Relaxed structures from a DFT study of interstitial H near the interface of orthorhombic HfO2(100) on amorphous SiO2

They can include metastable forms and reference structures, such as a clean host or a free molecule. Learned potentials proposed many of the starting structures, and made any amorphous part.

A periodic cell (HHf50O174Si37, net moment 1 μB), relaxed in HSE06:
262
Lattice="11.2608 0 0 0.0512 11.2991 0 0 0 25.829" pbc="T T T"
O 9.636 7.978 0.003
O 11.168 10.224 0.026
O 6.713 1.082 0.137
O 2.862 6.026 0.143
O 4.923 7.658 0.213
O 9.273 1.915 0.293
O 0.332 6.771 0.314
O 7.228 8.854 0.264
O 4.865 4.159 0.404
O 2.444 10.935 0.393
Hf 2.392 1.839 0.943
Hf 9.072 4.12 0.941
Hf 1.083 4.968 0.955
Hf 3.539 9.313 1.105
Hf 11.247 8.576 1.18
Hf 5.87 2.8 1.335
Hf 4.607 5.883 1.273
Hf 6.803 10.695 1.256
Hf 10.422 0.608 1.422
Hf 8.186 7.384 1.393
O 8.754 10.709 1.741
O 4.217 1.61 1.779
O 10.862 3.707 1.837
O 6.543 6.196 1.864
O 1.844 8.434 1.898
O 0.939 1.09 2.439
O 7.66 3.325 2.397
O 2.005 3.391 2.425
O 5.314 10.055 2.399
O 9.882 7.905 2.544
O 3.193 5.566 2.634
O 8.844 5.594 2.563
O 4.143 7.878 2.639
O 6.457 1.018 2.704
O 10.989 10.191 2.662
O 0.711 6.121 2.932
O 5.282 4.006 3.009
O 7.476 8.637 2.98
O 3.017 10.678 3.01
O 9.765 1.625 3.094
Hf 4.595 0.513 3.593
Hf 0.254 2.835 3.598
Hf 7.021 5.096 3.624
Hf 2.407 7.294 3.602
Hf 9.235 9.655 3.699
Hf 7.918 1.805 3.994
Hf 3.41 4.056 3.992
Hf 10.256 6.276 4.002
Hf 5.63 8.553 3.952
Hf 1.258 10.829 3.967
O 3.483 1.964 4.448
O 10.295 4.221 4.499
O 5.797 6.499 4.465
O 1.247 8.748 4.499
O 8.065 11.054 4.512
O 0.508 1.278 5.004
O 7.267 3.549 5.016
O 9.525 8.071 5.037
O 5.04 10.312 5.005
O 2.731 5.799 5.094
O 1.664 3.532 5.195
O 8.428 5.8 5.189
O 3.92 8.046 5.232
O 10.671 10.33 5.235
O 6.145 1.287 5.277
O 9.126 2.013 5.728
O 4.648 4.25 5.69
O 0.167 6.508 5.709
O 6.919 8.79 5.665
O 2.454 11.042 5.702
Hf 0.064 8.591 6.247
Hf 2.287 1.789 6.25
Hf 9.061 4.06 6.258
Hf 4.54 6.316 6.25
Hf 6.818 10.846 6.25
Hf 10.316 0.618 6.585
Hf 5.819 2.861 6.617
Hf 1.346 5.106 6.635
Hf 8.075 7.392 6.57
Hf 3.628 9.634 6.593
O 10.891 3.949 7.136
O 6.383 6.21 7.086
O 1.903 8.517 7.125
O 4.103 1.724 7.164
O 8.633 10.778 7.151
O 0.827 1.121 7.569
O 7.591 3.411 7.639
O 9.854 7.916 7.621
O 5.384 10.194 7.62
O 3.128 5.64 7.664
O 8.725 5.656 7.809
O 4.255 7.933 7.83
O 10.989 10.163 7.79
O 6.487 1.14 7.909
O 1.978 3.372 7.891
O 0.751 6.231 8.327
O 7.492 8.52 8.308
O 9.74 1.725 8.38
O 5.22 3.946 8.368
O 3.062 10.763 8.357
Hf 2.485 7.395 8.849
Hf 9.184 9.677 8.847
Hf 4.718 0.627 8.918
Hf 0.181 2.856 8.903
Hf 6.903 5.182 8.856
Hf 1.212 10.768 9.131
Hf 10.156 6.368 9.158
Hf 7.897 1.885 9.275
Hf 3.414 4.014 9.316
Hf 5.674 8.659 9.259
O 1.192 8.716 9.646
O 5.698 6.577 9.688
O 10.258 4.305 9.758
O 3.51 1.945 9.946
O 8.231 11.187 9.924
O 0.616 1.208 10.085
O 7.279 3.661 10.248
O 2.712 5.804 10.225
O 9.532 8.108 10.217
O 5.155 10.421 10.207
O 10.659 10.315 10.326
O 8.361 5.917 10.399
O 3.856 8.163 10.492
O 6.162 1.44 10.556
O 1.597 3.519 10.582
O 6.976 8.89 10.934
O 4.662 4.31 10.99
O 11.247 6.511 10.985
O 9.11 2.164 11.094
O 2.26 10.819 11.086
Hf 8.983 4.201 11.436
Hf 4.43 6.385 11.405
Hf 0.09 8.597 11.408
Hf 2.171 1.547 11.472
Hf 9.946 0.387 11.644
Hf 6.707 10.926 11.618
Hf 1.23 5.239 11.812
Hf 8.152 7.485 11.816
Hf 5.966 3.074 12.017
O 6.301 6.319 12.222
O 1.79 8.213 12.269
Hf 3.315 9.473 12.3
O 10.807 3.963 12.449
O 0.274 1.452 12.601
O 8.425 11.059 12.554
O 2.999 5.805 12.794
O 3.443 1.005 12.94
O 9.836 8.036 12.885
O 10.895 10.202 12.889
O 8.534 5.528 13.037
O 5.159 10.39 13.03
O 6.1 1.292 13.054
O 4.566 7.782 13.122
O 1.887 3.269 13.214
Si 0.276 2.865 13.363
O 4.531 3.421 13.525
O 7.255 8.283 13.48
Si 6.036 7.281 13.574
Si 4.796 0.557 13.712
O 0.79 5.824 13.732
Si 10.27 9.172 13.992
O 7.07 3.725 14.105
O 2.679 9.845 14.159
Si 3.167 3.513 14.318
Si 2.261 6.113 14.281
Si 7.692 5.234 14.399
O 11.002 2.737 14.832
H 6.445 3.403 14.774
O 6.403 6.203 14.752
O 0.29 8.675 14.821
O 2.884 4.88 15.125
O 9.151 9.533 15.106
O 2.524 7.421 15.166
Si 1.859 8.903 15.16
O 4.809 0.729 15.345
O 2.894 2.381 15.45
O 8.677 5.239 15.655
O 0.464 0.371 15.934
Si 11.077 1.822 16.155
Si 4.147 1.869 16.317
O 5.141 3.179 16.485
O 9.533 1.594 16.571
O 9.611 7.468 16.677
Si 9.203 9.032 16.657
O 1.784 9.527 16.675
Si 9.474 5.889 16.895
O 10.851 5.076 17.118
Si 0.609 10.544 17.115
O 0.606 2.686 17.264
O 7.541 3.12 17.29
O 7.764 9.228 17.43
O 10.409 9.857 17.361
Si 6.085 3.619 17.738
O 3.728 1.447 17.829
Si 8.723 2.186 17.828
Si 11.109 3.823 18.124
O 6.168 5.189 18.144
O 8.729 5.608 18.284
O 0.893 0.058 18.479
O 8.065 0.972 18.642
O 9.762 3.088 18.684
Si 7.053 8.96 18.889
O 5.582 2.794 19.021
Si 7.362 5.852 19.062
O 5.438 9.082 19.163
Si 4.272 1.894 19.307
O 7.3 7.43 19.283
O 0.733 4.274 19.367
O 1.263 6.874 19.657
O 7.758 9.989 19.919
Si 0.355 10.942 19.926
Si 8.442 0.121 19.956
O 0.565 9.359 19.976
O 10.065 11.248 20.04
O 4.724 0.584 20.108
O 3.305 2.706 20.339
Si 1.18 5.424 20.372
O 3.068 8.691 20.39
O 7.453 5.13 20.49
Si 1.526 8.218 20.523
Si 4.669 8.789 20.582
O 2.654 5.134 20.928
O 1.014 0.434 21.12
O 8.016 0.982 21.226
O 5.089 4.357 21.22
O 5.202 7.451 21.327
Si 3.572 3.921 21.415
O 0.188 5.51 21.65
Si 4.693 0.209 21.687
Si 6.57 4.647 21.744
O 5.026 9.933 21.673
O 1.004 7.955 22.038
O 3.278 0.502 22.343
O 7.224 3.296 22.308
Si 7.256 1.697 22.417
Si 1.702 0.676 22.542
O 5.776 1.07 22.514
Si 0.425 6.635 22.798
O 6.456 5.794 22.88
Si 5.441 7.058 22.882
O 3.354 3.672 23.003
O 1.375 2.144 23.136
O 4.051 6.748 23.62
O 1.267 10.886 23.647
O 10.328 6.761 23.653
O 6.151 8.261 23.723
O 8.105 1.399 23.765
O 1.594 6.264 23.828
Si 2.497 2.854 24.113
Si 2.798 6.989 24.645
O 3.301 1.746 24.941
Si 10.136 6.434 25.245
O 2.626 8.506 25.164
Si 5.853 8.698 25.23
Si 1.152 11.068 25.231
Si 7.91 1.923 25.253
O 1.865 3.58 25.474
O 10.631 4.792 25.5
O 7.415 3.42 25.599
O 5.186 10.118 25.627
O 0.581 1.232 25.745
O 8.594 5.89 25.796

A periodic cell (HHf50O174Si37, charge -1), relaxed in HSE06:
262
Lattice="11.2608 0 0 0.0512 11.2991 0 0 0 25.829" pbc="T T T"
O 9.652 7.967 0.01
O 11.173 10.211 0.033
O 6.721 1.068 0.142
O 2.88 6.004 0.158
O 4.943 7.632 0.216
O 9.28 1.902 0.283
O 0.349 6.763 0.319
O 7.244 8.84 0.257
O 4.876 4.145 0.415
O 2.453 10.915 0.379
Hf 2.4 1.832 0.946
Hf 9.081 4.112 0.953
Hf 1.096 4.958 0.971
Hf 3.552 9.296 1.101
Hf 11.258 8.567 1.193
Hf 4.623 5.867 1.294
Hf 6.814 10.678 1.262
Hf 10.426 0.604 1.433
Hf 5.881 2.789 1.352
Hf 8.199 7.374 1.401
O 8.763 10.704 1.742
O 4.225 1.598 1.775
O 10.871 3.691 1.841
O 6.561 6.183 1.871
O 1.859 8.422 1.893
O 0.949 1.084 2.441
O 7.673 3.316 2.412
O 2.016 3.385 2.424
O 5.316 10.044 2.393
O 8.862 5.585 2.562
O 4.155 7.867 2.638
O 9.891 7.897 2.551
O 6.463 1.008 2.713
O 3.206 5.556 2.651
O 10.997 10.185 2.667
O 0.723 6.112 2.933
O 5.294 4 3.017
O 7.483 8.641 2.971
O 3.022 10.672 3.006
O 9.771 1.617 3.101
Hf 4.597 0.503 3.6
Hf 0.266 2.829 3.611
Hf 7.04 5.089 3.64
Hf 2.424 7.288 3.616
Hf 9.247 9.649 3.714
Hf 7.924 1.799 4.017
Hf 3.425 4.05 4.014
Hf 10.271 6.27 4.015
Hf 5.64 8.549 3.96
Hf 1.266 10.826 3.977
O 3.492 1.96 4.446
O 10.306 4.215 4.507
O 5.808 6.493 4.465
O 1.256 8.742 4.496
O 8.075 11.049 4.517
O 0.515 1.275 5.007
O 7.279 3.549 5.041
O 9.536 8.066 5.039
O 5.051 10.309 5.004
O 2.746 5.796 5.107
O 1.676 3.528 5.199
O 8.443 5.797 5.18
O 3.931 8.041 5.228
O 10.685 10.327 5.245
O 6.164 1.286 5.295
O 9.133 2.01 5.742
O 4.661 4.241 5.706
O 0.181 6.502 5.712
O 6.928 8.784 5.661
O 2.465 11.04 5.697
Hf 2.293 1.786 6.265
Hf 9.072 4.063 6.28
Hf 4.559 6.314 6.27
Hf 0.08 8.587 6.265
Hf 6.828 10.843 6.268
Hf 10.318 0.614 6.61
Hf 8.086 7.387 6.582
Hf 3.63 9.628 6.602
Hf 5.837 2.86 6.655
Hf 1.363 5.105 6.658
O 10.903 3.942 7.146
O 6.409 6.184 7.08
O 1.913 8.515 7.129
O 4.117 1.722 7.159
O 8.642 10.768 7.154
O 0.835 1.117 7.571
O 9.867 7.915 7.616
O 5.392 10.193 7.622
O 7.616 3.413 7.691
O 3.156 5.629 7.675
O 8.755 5.651 7.785
O 4.259 7.936 7.819
O 10.995 10.159 7.804
O 6.503 1.143 7.931
O 1.988 3.366 7.895
O 0.78 6.221 8.331
O 7.496 8.515 8.304
O 3.067 10.765 8.345
O 9.743 1.721 8.401
O 5.245 3.92 8.407
Hf 4.724 0.632 8.927
Hf 0.19 2.854 8.924
Hf 6.937 5.184 8.894
Hf 2.521 7.373 8.892
Hf 9.19 9.667 8.87
Hf 1.228 10.748 9.146
Hf 10.169 6.375 9.168
Hf 7.905 1.901 9.332
Hf 3.42 4.018 9.338
Hf 5.671 8.66 9.266
O 5.672 6.571 9.608
O 1.212 8.707 9.648
O 10.279 4.298 9.789
O 3.505 1.929 9.941
O 8.243 11.198 9.933
O 0.618 1.192 10.082
O 2.749 5.796 10.243
O 9.543 8.101 10.202
O 5.135 10.43 10.21
O 8.412 5.91 10.325
O 10.663 10.31 10.338
O 7.281 3.676 10.37
O 3.891 8.138 10.5
O 6.159 1.439 10.579
O 1.603 3.512 10.58
O 6.944 8.916 10.928
O 4.608 4.229 11.036
O 11.274 6.507 10.979
O 9.115 2.186 11.124
O 2.288 10.805 11.084
Hf 0.07 8.587 11.415
Hf 2.171 1.527 11.472
Hf 9.009 4.258 11.47
Hf 4.602 6.349 11.476
Hf 6.698 10.921 11.63
Hf 9.949 0.395 11.651
Hf 1.284 5.254 11.814
Hf 8.047 7.46 11.867
O 6.453 6.135 12.002
Hf 5.903 3.058 12.086
O 1.782 8.19 12.265
Hf 3.35 9.388 12.259
O 10.835 3.975 12.458
O 0.295 1.469 12.586
O 8.423 11.062 12.555
O 3.055 5.794 12.814
O 3.456 1.048 12.938
O 9.816 8.142 12.852
O 10.939 10.269 12.905
O 8.798 5.768 12.959
O 5.14 10.372 13.032
O 6.074 1.264 13.083
O 4.666 7.749 13.054
O 1.904 3.284 13.224
O 7.462 3.784 13.197
Si 0.294 2.871 13.366
O 7.242 8.241 13.527
O 4.556 3.414 13.584
Si 4.768 0.526 13.73
O 0.826 5.827 13.729
Si 10.283 9.228 13.976
Si 7.728 5.191 14.059
Si 5.924 7.567 14.136
O 2.713 9.823 14.129
Si 3.167 3.503 14.348
Si 2.298 6.101 14.28
O 6.404 6.012 14.547
O 11.006 2.687 14.827
O 0.299 8.691 14.801
Si 1.877 8.898 15.127
O 9.173 9.594 15.101
O 2.884 4.868 15.157
O 2.543 7.417 15.158
O 4.75 0.678 15.363
O 2.836 2.342 15.44
O 8.602 5.023 15.428
H 5.473 8.164 15.4
O 0.375 0.307 15.954
Si 11.022 1.776 16.154
Si 4.08 1.823 16.322
O 9.474 7.355 16.429
O 5.014 3.154 16.503
O 9.469 1.58 16.557
Si 9.19 8.943 16.593
Si 9.337 5.765 16.66
O 1.805 9.514 16.65
O 10.731 5 16.992
Si 0.58 10.458 17.107
O 0.535 2.637 17.282
O 7.452 3.084 17.267
O 7.771 9.159 17.403
O 10.43 9.668 17.366
Si 5.996 3.592 17.702
O 3.665 1.386 17.836
Si 8.647 2.174 17.806
Si 11.017 3.817 18.069
O 6.047 5.163 18.116
O 8.582 5.569 18.065
O 0.918 11.274 18.472
O 8.014 0.955 18.642
O 9.676 3.095 18.661
Si 7.056 8.912 18.859
O 5.531 2.762 19.007
Si 7.295 5.809 18.963
O 5.443 9.062 19.155
Si 4.234 1.852 19.297
O 0.633 4.339 19.295
O 7.276 7.378 19.261
O 1.263 6.892 19.661
Si 8.416 0.09 19.938
O 7.774 9.938 19.885
Si 0.33 10.926 19.933
O 10.043 11.259 20.013
O 4.702 0.551 20.106
O 0.526 9.349 20.066
O 3.275 2.659 20.345
Si 1.144 5.426 20.336
O 7.433 5.067 20.385
O 3.067 8.716 20.381
Si 1.534 8.219 20.549
Si 4.672 8.786 20.575
O 2.615 5.084 20.873
O 0.984 0.448 21.113
O 7.976 0.903 21.237
O 5.059 4.35 21.193
O 5.177 7.44 21.322
Si 3.546 3.895 21.392
O 0.182 5.508 21.64
Si 4.676 0.191 21.686
Si 6.562 4.622 21.664
O 5.044 9.92 21.674
O 1.066 7.921 22.073
O 7.215 3.271 22.234
O 3.254 0.457 22.337
Si 7.232 1.677 22.402
Si 1.681 0.664 22.537
O 5.742 1.073 22.516
O 6.485 5.775 22.8
Si 0.455 6.604 22.809
Si 5.453 7.025 22.866
O 3.338 3.663 22.986
O 1.369 2.133 23.137
O 4.08 6.688 23.626
O 1.241 10.879 23.645
O 10.358 6.747 23.663
O 6.163 8.221 23.721
O 8.082 1.414 23.756
O 1.619 6.208 23.836
Si 2.494 2.845 24.11
Si 2.823 6.949 24.648
O 3.303 1.736 24.933
O 2.657 8.473 25.148
Si 5.867 8.671 25.227
Si 1.152 11.058 25.232
Si 7.909 1.917 25.255
Si 10.153 6.423 25.255
O 1.87 3.57 25.475
O 10.643 4.782 25.512
O 7.418 3.413 25.613
O 5.199 10.093 25.617
O 0.588 1.222 25.75
O 8.606 5.881 25.796
